r2SCAN run on Σ61 (650)[001] symmetric tilt grain boundary in diamond-cubic Si (remark: not checked against measurements; may depend on the cell's size) finished: interfacial energy of the grain boundary = 0.597 J m-2, grain-boundary free volume per unit area = -0.02 Å